Calculated properties

crystal, symmetry, system, theory, remark, result, measured
orthorhombic Cu3 Pt1, "Pmmm, no. 47", "(110) face, 8.7 Å film", PBEsol, doubtful, D(E) averaged from about 0.2 eV below to about 0.2 eV above EF 0.440 states/eV per atom, -
Hf1 Si2 Ti1, -, "film, in (100) orientation,, about 7 Å thick (on the ordered crystal's own axes), with V for the outermost Ti", PBEsol, -, magnetic moment 0.18 Bohr magnetons per atom, -
tetragonal As2 Cu1 Y1, "P4/nmm, no. 129", -, PBE, doubtful, D(E) averaged from about 0.4 eV below to about 0.4 eV above EF 0.239 states/eV per atom, -
tetragonal O8 Si1 Sn1 Zr2, "I4̄m2, no. 119", -, SevenNet-0 (machine-learned potential), -, G_Hill 59.99 GPa; Hill Young's modulus EH 162.3 GPa; elastic stiffness coefficient c11 306.1 GPa; elastic stiffness coefficient c12 93.35 GPa; elastic stiffness coefficient c13 121.1 GPa; elastic stiffness coefficient c33 382.9 GPa, -
monoclinic S8 Si1 Sn3, "C2, no. 5", -, PBE, -, mean bond length at the Sn site for 4-fold coordination 2.435 Å; mean bond length at the Si site for 4-fold coordination 2.151 Å, -
theta-Al₂O₃, "C2/m, no. 12", "(100) face, 22.9 Å film", HSE06@PBE, -, electron affinity (EA) 1.99 eV, Al2O3 (amorphous): electron affinity 3 eV
orthorhombic Au1 Co1 Si2, "Pmn2₁, no. 31", "(010) face, 11.0 Å film", PBEsol, -, electron work function 4.71 eV, -
LaAlO3, I4/mcm, "neutral F interstitial, 40-atom cell", WC, -, net spin magnetization integrated over the cell 1 μ_B; maximum site-projected spin moment 0.443 μ_B, -
rhombohedral Br2 Cs3 I2 Rb1, "R3̄m, no. 166", "(101̄0) face, 7.4 Å film", PET-MAD-S 1.6 (machine-learned potential), -, surface energy γ 0.21 J m⁻², -
WMo3N4, P-6m2, -, rSCAN, -, D(E) averaged from about 0.4 eV below to about 0.4 eV above EF 0.387 states/eV per atom, -
CuPt-ordered InGaSb₂, -, "(112̄0) face, 6.7 Å film", PBEsol, -, electron affinity (EA) 4.61 eV, -
trigonal Br1 Cl1 Cu1 Li1, "P3m1, no. 156", -, PBEsol, -, cell length a 3.872 Å; lattice parameter c 6.415 Å; theoretical density 3.704 g cm⁻³; mean nearest-neighbor separation 2.358 Å; shortest interatomic distance 2.325 Å, -
orthorhombic Cd1 O2 Zn1, "Pmm2, no. 25", "neutral oxygen self-interstitial (Oᵢ), under +1% of biaxial strain in the (100) plane (on the ordered crystal's own axes), 32-atom cell, from the pure elements", PBE, -, defect formation enthalpy ΔHf 1.16 eV, -
cubic Li1 Na7 Se4, "P4̄3m, no. 215", -, r2SCAN+D3(BJ), -, "speed of sound (longitudinal, polycrystalline) 4.309 km/s; transverse wave speed cT in a polycrystalline solid 2.456 km/s; Debye temperature from elastic wave velocities 280.3 K", -
trigonal Cd3 S2 Se1, "P3m1, no. 156", -, HSE06, -, calculated widest gap in the density of states around EF 1.626 eV; calculated energy gap between occupied and unoccupied states 1.626 eV, -
TiHfCN, P4/mmm, "(110) surface, 8.9 Å film", PBE, -, electron work function 3.11 eV, -
trigonal Ge5 Si2 Sn1, "P3m1, no. 156", "neutral silicon-on-germanium antisite (Si_{Ge}) (site 5 of 5), 32-atom cell, from the pure elements", PBE, -, defect formation enthalpy ΔHf 0.10 eV, -
trigonal Ge2 Se1 Sn1 Te2, "P3m1, no. 156", "neutral tin-on-germanium antisite (Sn_{Ge}) (6-fold site), 24-atom cell", HSE06, -, calculated widest gap in the density of states around EF 0.443 eV; calculated energy gap between occupied and unoccupied states 0.443 eV, -
cubic Ir1 Si2, "Fm3̄m, no. 225", "(111) face, 9.8 Å film", r2SCAN, -, D(E) averaged from about 0.2 eV below to about 0.2 eV above EF 0.550 states/eV per atom, -
ZrSnS4, P2/m, "sheet, 3 layers", r2SCAN+D3(BJ), -, electron affinity (EA) 6.37 eV, -
Al2NP, P3m1, "(11-20) surface, 6.9 Å film", PET-OMAD-S (machine-learned potential), -, surface energy γ 0.50 J m⁻², -
monoclinic S5 Se3 Sn4, "Cm, no. 8", "neutral sulfur-on-selenium antisite (S_{Se}) (site 2 of 2), 24-atom cell, from the pure elements", MACE-MPA-0+D3(BJ) (machine-learned potential), -, defect formation enthalpy ΔHf -0.22 eV, -
L12 Ni₃Fe, "Pm3̄m, no. 221", "(111) face, 8.1 Å film", vdW-DF-C09, -, D(E) averaged from about 0.2 eV below to about 0.2 eV above EF 0.832 states/eV per atom; maximum site-projected spin moment 2.845 μ_B, -
Ni2GeSi, Pmc21, "(010) surface, 11.2 Å film", PBE, -, electron work function 4.41 eV, -
tetragonal P4 Ta1, "P4/mmm, no. 123", -, PBE, doubtful: it includes the strain energy of another functional's geometry, formation enthalpy -0.22 eV atom⁻¹, -
rhombohedral Bi1 O3 Ru1, "R3c, no. 161", "cadmium on the bismuth site (Cd_{Bi}), 1 in 6", PBEsol, -, cell length a 5.688 Å; lattice parameter c 12.53 Å; mean dopant–neighbour distance over the 6 closest atoms 2.499 Å; relative change in mean atomic volume -0.675 %, -
hexagonal O1 S1 Sc2 Se1, "P6₃mc, no. 186", -, PBEsol, without LO-TO splitting, highest Γ-point phonon frequency 422 cm^-1, -
NaCl-type SnSe, -, "(110) face, 19.2 Å film", PBEsol, -, surface energy γ 0.43 J m⁻², -
SiSn, F-43m, -, r2SCAN, -, calculated widest gap in the density of states around EF 0.765 eV; calculated energy gap between occupied and unoccupied states 0.765 eV, -
Be4NiSi, F-43m, "neutral Ni-on-Be antisite, 24-atom cell, from the pure elements", PET-OMat-S (machine-learned potential), -, defect formation enthalpy ΔHf -1.59 eV, -
Al3V3C4O4, Pm, "F substituting for O (next to 3 V), 12.5% F", PBE, -, D(E) averaged from about 0.4 eV below to about 0.4 eV above EF 0.321 states/eV per atom; spin polarization P close to the Fermi level 61.36 %; net spin magnetization integrated over the cell 5.233 μ_B; maximum site-projected spin moment 1.121 μ_B, -
trigonal Br1 Cr1 Li1 P1, "P3m1, no. 156", "(112̄0) face, 7.0 Å film", r2SCAN, -, ionization energy 4.88 eV, -